With transition-state theory on r2SCAN+rVV10, we obtain for the reaction Mo(CO)6 → Mo(CO)5* + CO* at a full inhibitor layer of isopropanol (bound by iPrOH → C3H7O* + ½ H2; 5.0 per nm²) on bare TiN(100) surface (lateral cell area 1.78 nm², under 10 Pa of gas) (remark: not checked against measurements; from a constrained structure, not a true saddle; its electronic state is in doubt; the inhibitors move aside, over an unknown barrier; with estimated vibrations) a log10 of the first-order pre-exponential factor for reaction of the adsorbed species in s⁻¹ at 250 °C of 10.6.

With transition-state theory on r2SCAN+rVV10, we obtain for the reaction AlEt3 → C6H14Al* + H* (by C-H scission; AlEt3 = triethylaluminium) at a full inhibitor layer of butanethiol (bound by BuSH → C4H9S* + ½ H2; 6.1 per nm²) on bare Cu(111) (1.48 nm² cell, gas at 10 Pa) (remark: not checked against measurements; a surface atom is drawn up, over an unknown barrier; from a constrained structure, not a true saddle; with estimated vibrations) a log10 of the first-order pre-exponential factor for reaction of the adsorbed species in s⁻¹ at 250 °C of 12.5 and a log10 of the rate constant from the adsorbed state in s⁻¹ at 250 °C of -15.6.

With transition-state theory on r2SCAN+rVV10, we obtain for the reaction [C6H5N]H* + Y(MeCp)3 → [C6H5N]Y(MeCp)2* + MeCpH (Y(MeCp)3 = tris(methylcyclopentadienyl)yttrium) at a full inhibitor layer of aniline (bound by aniline + OH* → C6H6N* + H2O; 4.2 per nm²) on amorphous HfO2 surface bearing 6.7 OH groups per nm² (lateral cell area 1.19 nm², under 10 Pa of gas) (remark: not checked against measurements; from a constrained structure, not a true saddle; one patch of a glass that a learned potential made; with estimated vibrations) a log10 of the first-order pre-exponential factor for reaction of the adsorbed species in s⁻¹ at 250 °C of 11.1 and a log10 of the rate constant from the adsorbed state in s⁻¹ at 250 °C of -24.3.

With transition-state theory on r2SCAN+rVV10, we obtain for the reaction Ru(tmm)(CO)3 → Ru(tmm)(CO)3* (between the inhibitors; Ru(tmm)(CO)3 = tricarbonyl(trimethylenemethane)ruthenium) at a full inhibitor layer of butylamine (bound by BuNH2 → C4H10N* + ½ H2; 2.5 per nm²) on bare Ru(0001) (1.57 nm² cell, gas at 10 Pa) (remark: not checked against measurements; from a constrained structure, not a true saddle; the inhibitors move aside, over an unknown barrier; the top may be a constrained point on the way into the layer; the top may be too high; with estimated vibrations) a log10 of the first-order pre-exponential factor for reaction of the adsorbed species in s⁻¹ at 250 °C of 12.8.

Calculations on the reaction [C6H5N]H* + Mo(NMe2)4 → [C6H5N]Mo(NMe2)3* + HNMe2 (Mo(NMe2)4 = tetrakis(dimethylamido)molybdenum) at a full inhibitor layer of aniline (bound by aniline → C6H6N* + ½ H2; 2.7 per nm²), less one molecule per cell, on clean (110) surface of tungsten (lateral cell area 1.48 nm², under 10 Pa of gas) with transition-state theory on r2SCAN+rVV10 (remark: not checked against measurements; its electronic state is in doubt; with estimated vibrations) yield a log10 of the first-order pre-exponential factor for reaction of the adsorbed species in s⁻¹ at 250 °C of 8.6 and a log10 of the rate constant from the adsorbed state in s⁻¹ at 250 °C of 0.0.

Calculations on the reaction Si-H* + Ru(tmm)(CO)3 → Si-Ru(CO)3(tmm·H)* (Ru(tmm)(CO)3 = tricarbonyl(trimethylenemethane)ruthenium) on Si-H/NH-terminated β-Si3N4(0001) (6.0 and 6.0 nm⁻², respectively) (lateral cell area 1.50 nm², under 10 Pa of gas) with transition-state theory on r2SCAN+rVV10 (remark: this method missed its lab check on sticking probabilities; from a constrained structure, not a true saddle; with estimated vibrations) yield a log10 of the first-order pre-exponential factor for reaction of the adsorbed species in s⁻¹ at 250 °C of 11.3 and a log10 of the rate constant from the adsorbed state in s⁻¹ at 250 °C of -7.8.

Calculations on the reaction MoO2Cl2 → MoOCl2* + O* at a full inhibitor layer of CF3C2H4SH (bound by CF3C2H4SH → C3H4SF3* + ½ H2; 5.9 per nm²) on bare Mo(110) (1.54 nm² cell, gas at 10 Pa) with transition-state theory on r2SCAN+rVV10 (remark: not checked against measurements; from a constrained structure, not a true saddle; the top may be a constrained point on the way into the layer; with estimated vibrations) yield a log10 of the first-order pre-exponential factor for reaction of the adsorbed species in s⁻¹ at 400 °C of 11.8 and a log10 of the rate constant from the adsorbed state in s⁻¹ at 400 °C of -17.2.

With transition-state theory on r2SCAN+rVV10, we obtain for the reaction Ru(chd)(CO)3 → C9H7O3Ru* + H* (by C-H scission; Ru(chd)(CO)3 = tricarbonyl(1,3-cyclohexadiene)ruthenium) on amorphous WO3 with an OH density of 4.1 nm⁻², as a model of native W oxide (lateral cell area 1.46 nm², under 10 Pa of gas) (remark: this method missed its lab check on sticking probabilities; a higher saddle may lie on the way; an unconfirmed saddle; an upper limit; one patch of a glass that a learned potential made; with estimated vibrations) a log10 of the first-order pre-exponential factor for reaction of the adsorbed species in s⁻¹ at 250 °C of 11.8 and a log10 of the rate constant from the adsorbed state in s⁻¹ at 250 °C of -7.7.

Calculations on the reaction O-H* + Ru(EtCp)2 → O-Ru(EtCp)* + EtCpH (Ru(EtCp)2 = bis(ethylcyclopentadienyl)ruthenium) at a full inhibitor layer of ethanol (bound by EtOH + OH* → C2H5O* + H2O; 3.4 per nm²) on amorphous MoO3 with 4.1 OH/nm² (model of the native oxide on Mo) (lateral cell area 1.46 nm², under 10 Pa of gas) with transition-state theory on r2SCAN+rVV10 (remark: not checked against measurements; its electronic state is in doubt; one patch of a glass that a learned potential made; with estimated vibrations) yield a log10 of the first-order pre-exponential factor for reaction of the adsorbed species in s⁻¹ at 250 °C of 13.2.

Calculations on the reaction Zr(NMe2)4 → Zr(NMe2)3* + NMe2* (Zr(NMe2)4 = tetrakis(dimethylamido)zirconium) at a full inhibitor layer of aniline (bound by aniline + OH* → C6H6N* + H2O; 2.3 per nm²), less one molecule per cell, on hydroxylated monoclinic ZrO2(-111), with 4.5 bridging OH per nm² (1.33 nm² cell, gas at 10 Pa) with transition-state theory on r2SCAN+rVV10 (remark: not checked against measurements; with estimated vibrations) yield a log10 of the first-order pre-exponential factor for reaction of the adsorbed species in s⁻¹ at 250 °C of 13.1 and a log10 of the rate constant from the adsorbed state in s⁻¹ at 250 °C of 7.4.

Calculations on the reaction Si-H* + Hf(OiPr)4 → Si-Hf(OiPr)3* + iPrOH (Hf(OiPr)4 = tetraisopropoxohafnium) on dimerized Si(100)-(2×1) surface saturated with one H atom per dimer atom (lateral cell area 2.36 nm², under 10 Pa of gas) with transition-state theory on r2SCAN+rVV10 (remark: this method missed its lab check on sticking probabilities; with estimated vibrations) yield a log10 of the first-order pre-exponential factor for reaction of the adsorbed species in s⁻¹ at 250 °C of 12.9 and a log10 of the rate constant from the adsorbed state in s⁻¹ at 250 °C of 2.3.

With transition-state theory on r2SCAN+rVV10, we obtain for the reaction SiMe3(NMe2) → SiMe3* + NMe2* (opening one of the surface's Si-O bonds; SiMe3(NMe2) = (dimethylamino)trimethylsilane) on α-cristobalite SiO2(101) with 4.9 OCH3 per nm² (1.63 nm² cell, gas at 10 Pa) (remark: this method missed its lab check on sticking probabilities; a higher saddle may lie on the way; a lower, reacted state exists; an unconfirmed saddle; from a constrained structure, not a true saddle; with estimated vibrations) a log10 of the first-order pre-exponential factor for reaction of the adsorbed species in s⁻¹ at 250 °C of 8.4 and a log10 of the rate constant from the adsorbed state in s⁻¹ at 250 °C of -20.4.